First-principles data

| crystal | system | functional | remark | decadic logarithm of the unimolecular rate constant (s⁻¹) for reaction of the adsorbed complex at 300 °C | decadic logarithm of the unimolecular rate constant (s⁻¹) for reaction of the adsorbed complex at 400 °C |
|---|---|---|---|---|---|
| OH-terminated α-cristobalite SiO₂(101) with 4.9 OH nm⁻² as single silanols | reaction O-H* + SiH3Cl → O-SiH3* + HCl (first ligand exchange), periodic cell with a 1.63 nm² cross section | transition-state theory on HSE06-D3(BJ)//r2SCAN+rVV10 with a CCSD(T) cluster correction | r2SCAN+rVV10 missed its lab check on barriers | 3.9 | 5.0 |